Simulation summary

r2SCAN predicts that PtGaF6 (C2/m) has a theoretical electronic band gap of 0.00 eV.
BEEF-vdW gives ordered Fe3Sn0.5Ge0.5 (P4/mmm, tetragonal) a theoretical electronic band gap of 0.00 eV.
HSE06 predicts that barium rhodium oxide (BaRhO2) (Cmcm, orthorhombic) (remark: doubtful: the run may have ended in a false, metastable or unconverged electronic or spin state) has a theoretical electronic band gap of 0.00 eV.
PBEsol gives Zn4MgSeTe4 (R3m, rhombohedral) (at 4 GPa) a theoretical electronic band gap of 0.84 eV.
LDA predicts that silver scandium chloride (Ag3ScCl6) (R-3, rhombohedral) has a theoretical electronic band gap of 2.49 eV.
HSEsol+SOC predicts that Zn4TeSe3 (Pm-3m) has a theoretical electronic band gap of 0.00 eV.
DSH gives ordered Sr0.5Ca0.5O (P4/mmm, tetragonal) a theoretical electronic band gap of 6.49 eV.
HSE12 gives Ca2AsPS6 (R3) (-1% biaxial strain in the (0001) plane) a theoretical electronic band gap of 3.80 eV.
When PbO2 (β, P42/mnm) is measured, the optical gap is 1.7 eV. HSE12+SOC predicts that alpha-PbO2 (Pbcn, orthorhombic) has a theoretical electronic band gap of 0.84 eV.
MS-PBEl predicts that Mo3SnS2Se6 (P3m1, trigonal) has a theoretical electronic band gap of 0.00 eV.
HSE06 predicts that the Zr-Ag-Al compound ZrAgAl (I4mm, tetragonal) has a theoretical electronic band gap of 0.00 eV.
HSE06 gives M'-type TaLuO4 a theoretical electronic band gap of 5.74 eV.
In experiments on FeAsSe (P21/c), the band gap is 0.6 eV (arsenopyrite type, ceramic, thermal gap, from resistivity at 600-900 K, resistivity vs temperature). HSE06 predicts that arsenopyrite-type FeAsSe has a theoretical electronic band gap of 1.28 eV.
HSEsol+SOC gives Ta2CO (P-3m1, trigonal) a theoretical electronic band gap of 0.00 eV.
PBEsol predicts that AgCuAl6 (Fm-3m) has a theoretical electronic band gap of 0.00 eV.
GW (G0W0 from PBEsol) predicts that Y2S2Se (Immm, orthorhombic) (+4.5% shear strain between [010] and [100]) has a theoretical electronic band gap of 2.87 eV.